First-principles data

crystal	space group	system	theory	remark	magnetic moment per atom [μB/atom]
RhFe7	No. 225	fixed RhNi7 cell	WC	-	1.08
Co3Au3Sn2	No. 6	+2% uniaxial strain parallel to [010]	HSE06	-	0.00
Sr3MnFeO7	Cmmm	-	HSE12s	-	0.58
Mo2PtCo5	Amm2	-	PBEsol	-	0.17
C4H16Cl4FeN2	P21/c	at 0.5 GPa	r2SCAN+D3(BJ)	-	0.15
Sr3FeNb2O9	No. 164	-	r2SCAN+rVV10	-	0.27
Fe5Al6	No. 71	+1% (010) biaxial strain	PBEsol	-	0.38
Mn4Co3Ni	No. 139	-	HSE06	-	2.42
MnI3	P63/mcm	spins parallel	rev-vdW-DF2	-	1.00
Ta4FeIr3	No. 139	fixed Hf4FeIr3 cell	optB88-vdW	-	0.25
corundum-type V2O3	R-3c	-	r2SCAN+rVV10	-	0.80
VTe2	No. 186	pressurized to 0.5 GPa	rev-vdW-DF2	doubtful	0.25
NbMoPt6	No. 123	-	r2SCAN+SOC	-	0.37
SmFe2C2	No. 139	-	optB86b-vdW+U+SOC	-	1.06
ZrMnPd6	No. 123	fixed TaMnPd6 cell	PBEsol	-	0.52
VMn2Ge	No. 123	+1.2% (100) biaxial strain	LDA+SOC	-	0.20
SnReSe4	P2/m	-	optB88-vdW	-	0.16
TiFe4Ir	No. 216	-	HSE06	doubtful	1.85
TiVCr2N4	No. 25	pressurized to 1.5 GPa	PBEsol	doubtful	0.41
MoMn2Al5	No. 139	-	r²SCAN	-	0.63
RhAg6	No. 139	-	HISS	-	0.19
FePd8	No. 139	-	r²SCAN	-	0.70
Mn3Co5	No. 25	+1.5% (001) biaxial strain	r²SCAN	-	2.17
1T-VSe2	-	pressurized to 0.5 GPa	HISS	-	0.44